Calculated properties

HSE06 predicts that a (101)-oriented surface of MnFe₂F₈ (space group I4̄2m) (8.7 Å thick film) (remark: not the ground state) has an average nearest-neighbour interatomic distance of 1.890 Å, an extent of the slab's atomic coordinates along the surface normal of 9.457 Å and a minimum distance between any two atoms of 1.748 Å.
PBEsol gives the (101) surface of Ti3Pd2 (space group P4/mmm) (8.4 Å film) an average nearest-neighbour interatomic distance of 2.643 Å, an extent of the slab's atomic coordinates along the surface normal of 7.959 Å and a minimum distance between any two atoms of 2.510 Å.
r2SCAN predicts that the (100) surface of Ca2Cu2Ga (space group Immm) (6.3 Å film) has an average nearest-neighbour interatomic distance of 2.657 Å, an extent of the slab's atomic coordinates along the surface normal of 4.498 Å and a minimum distance between any two atoms of 2.387 Å.
r2SCAN gives the (110) surface of Sc3BC3 (space group P4/mmm) (7.0 Å film) an average nearest-neighbour interatomic distance of 1.869 Å, an extent of the slab's atomic coordinates along the surface normal of 4.867 Å and a minimum distance between any two atoms of 1.450 Å.
PBEsol predicts that a (10-10) film of GaF3 (about 7 Å thick, with Cl for the outermost F) has an average nearest-neighbour interatomic distance of 1.854 Å, a geometric thickness (center to center of the outermost atoms) of 9.075 Å and a substituent–host nearest-neighbor distance in the film of 2.073 Å.
r2SCAN predicts that the (10-10) surface of Mg3Sc3Pd2Au (space group P-62m) (18.7 Å film) has an average nearest-neighbour interatomic distance of 2.731 Å, an extent of the slab's atomic coordinates along the surface normal of 17.02 Å and a minimum distance between any two atoms of 2.628 Å.
r2SCAN gives a (100)-oriented surface of Hf₂Zr₂VN₅ (space group C2/m) (13.7 Å thick film) an average nearest-neighbour interatomic distance of 2.153 Å, an extent of the slab's atomic coordinates along the surface normal of 12.54 Å and a minimum distance between any two atoms of 1.998 Å.
r2SCAN predicts that a (110)-oriented surface of WFe₂Al (space group P4/mmm) (4.0 Å thick film) has an average nearest-neighbour interatomic distance of 2.480 Å, an extent of the slab's atomic coordinates along the surface normal of 2.959 Å and a minimum distance between any two atoms of 2.464 Å.
r2SCAN gives a (100)-oriented surface of In₄GaAs₅ (space group I4̄) (4.7 Å thick film) an average nearest-neighbour interatomic distance of 2.584 Å, an extent of the slab's atomic coordinates along the surface normal of 3.947 Å and a minimum distance between any two atoms of 2.401 Å.
r2SCAN predicts that a (101)-oriented surface of TiTa₄Mo₅ (space group P4/mmm) (9.4 Å thick film) has an average nearest-neighbour interatomic distance of 2.634 Å, an extent of the slab's atomic coordinates along the surface normal of 8.469 Å and a minimum distance between any two atoms of 2.401 Å.
HSE06 predicts that a (010)-oriented surface of Mg₂Zn₂Se₃Te (space group Cm) (8.3 Å thick film) has an average nearest-neighbour interatomic distance of 2.479 Å, an extent of the slab's atomic coordinates along the surface normal of 7.134 Å and a minimum distance between any two atoms of 2.392 Å.
r2SCAN gives a (100)-oriented surface of ZrIn₂Al (space group I4/mmm) (10.3 Å thick film) an average nearest-neighbour interatomic distance of 2.933 Å, an extent of the slab's atomic coordinates along the surface normal of 8.688 Å and a minimum distance between any two atoms of 2.845 Å.
r2SCAN gives the (010) surface of PdIn2 (space group Fddd) (12.3 Å film) an average nearest-neighbour interatomic distance of 2.721 Å, an extent of the slab's atomic coordinates along the surface normal of 11.47 Å and a minimum distance between any two atoms of 2.616 Å.
r2SCAN predicts that a (001)-oriented surface of SrMgSn (space group Pnma) (4.4 Å thick film) has an average nearest-neighbour interatomic distance of 2.983 Å, an extent of the slab's atomic coordinates along the surface normal of 3.225 Å and a minimum distance between any two atoms of 2.844 Å.
PBEsol predicts that a slab cut parallel to the (100) plane of YbRu₂Si₂ (approximately 8 Å thick, with Co on the outermost Ru sites) has an average nearest-neighbour interatomic distance of 2.404 Å, a geometric thickness (center to center of the outermost atoms) of 6.159 Å and a substituent–host nearest-neighbor distance in the film of 2.225 Å.
r2SCAN predicts that a (100)-oriented surface of Sc₃Pt₂Al (space group Immm) (5.3 Å thick film) has an average nearest-neighbour interatomic distance of 2.699 Å, an extent of the slab's atomic coordinates along the surface normal of 4.040 Å and a minimum distance between any two atoms of 2.528 Å.
HSE06 gives a (112̄0)-oriented surface of Li₂SrSe₂ (space group P3̄m1) (8.6 Å thick film) an average nearest-neighbour interatomic distance of 2.616 Å, an extent of the slab's atomic coordinates along the surface normal of 6.380 Å and a minimum distance between any two atoms of 2.486 Å.
PBEsol gives a (101̄0)-oriented surface of Fe₆SiGe₂ (space group P6̄2m) (5.6 Å thick film) an average nearest-neighbour interatomic distance of 2.338 Å, an extent of the slab's atomic coordinates along the surface normal of 4.008 Å and a minimum distance between any two atoms of 2.248 Å.
PBEsol gives a (112̄0)-oriented surface of Ga₃PSb₂ (space group P3m1) (6.3 Å thick film) an average nearest-neighbour interatomic distance of 2.497 Å, an extent of the slab's atomic coordinates along the surface normal of 4.927 Å and a minimum distance between any two atoms of 2.326 Å.
r2SCAN gives the (11-20) surface of Sc4Ag2ZnGa (space group R-3m) (4.7 Å film) an average nearest-neighbour interatomic distance of 2.772 Å, an extent of the slab's atomic coordinates along the surface normal of 2.545 Å and a minimum distance between any two atoms of 2.721 Å.
HSE06 predicts that a (010)-oriented surface of BaMgF₄ (space group Cmcm) (7.2 Å thick film) has an average nearest-neighbour interatomic distance of 2.079 Å, an extent of the slab's atomic coordinates along the surface normal of 5.241 Å and a minimum distance between any two atoms of 1.916 Å.
r2SCAN predicts that a (100)-oriented surface of AuCu₂In₄ (space group C2/m) (3.6 Å thick film) has an average nearest-neighbour interatomic distance of 2.625 Å, an extent of the slab's atomic coordinates along the surface normal of 2.932 Å and a minimum distance between any two atoms of 2.606 Å.
r2SCAN gives the (110) surface of TiPtCuAl (space group F-43m) (10.8 Å film) an average nearest-neighbour interatomic distance of 2.581 Å, an extent of the slab's atomic coordinates along the surface normal of 8.723 Å and a minimum distance between any two atoms of 2.504 Å.
PBEsol predicts that a (110)-oriented surface of half-Heusler TmPtSb (4.6 Å thick film) has an average nearest-neighbour interatomic distance of 2.673 Å, an extent of the slab's atomic coordinates along the surface normal of 2.598 Å and a minimum distance between any two atoms of 2.670 Å.
HSE06 predicts that a (112̄0)-oriented surface of Ga₂Al₂BAs₅ (space group R3m) (3.9 Å thick film) has an average nearest-neighbour interatomic distance of 2.269 Å, an extent of the slab's atomic coordinates along the surface normal of 2.627 Å and a minimum distance between any two atoms of 1.973 Å.
PBEsol predicts that a (10-10) film of Ti2Ge (about 12 Å thick, with W for the outermost Ti) has an average nearest-neighbour interatomic distance of 2.553 Å, a geometric thickness (center to center of the outermost atoms) of 10.47 Å and a substituent–host nearest-neighbor distance in the film of 2.454 Å.
PBEsol gives a slab cut parallel to the (010) plane of MnB₄ (approximately 11 Å thick, with Ga on the outermost B sites) an average nearest-neighbour interatomic distance of 1.810 Å, a geometric thickness (center to center of the outermost atoms) of 11.12 Å and a substituent–host nearest-neighbor distance in the film of 2.071 Å.
r2SCAN predicts that a (112̄0)-oriented surface of Pt₂Zn₄AlSi (space group P6̄m2) (4.2 Å thick film) has an average nearest-neighbour interatomic distance of 2.473 Å, an extent of the slab's atomic coordinates along the surface normal of 2.478 Å and a minimum distance between any two atoms of 2.345 Å.
r2SCAN gives MoWGa4Sb2O16 (space group Immm) (remark: doubtful: the cells may be in different spin or electronic states, so their differences needn't come from the stated change) an average nearest-neighbour interatomic distance of 1.958 Å, an average distance from Mo to its 6 nearest neighbors of 1.962 Å and an average distance from W to its 6 nearest neighbors of 1.946 Å.
HSE06 predicts that the (001) surface of YAgS2 (space group P-421m) (16.3 Å film) has an average nearest-neighbour interatomic distance of 2.615 Å, an extent of the slab's atomic coordinates along the surface normal of 14.52 Å and a minimum distance between any two atoms of 2.565 Å.
PBEsol predicts that a slab cut parallel to the (100) plane of Pt₂Al (approximately 11 Å thick, with Ir on the outermost Pt sites) has an average nearest-neighbour interatomic distance of 2.555 Å, a geometric thickness (center to center of the outermost atoms) of 9.868 Å and a substituent–host nearest-neighbor distance in the film of 2.580 Å.
PBEsol gives a (100)-oriented surface of CeTiGe (space group I4/mmm) (6.0 Å thick film) an average nearest-neighbour interatomic distance of 2.760 Å, an extent of the slab's atomic coordinates along the surface normal of 4.080 Å and a minimum distance between any two atoms of 2.632 Å.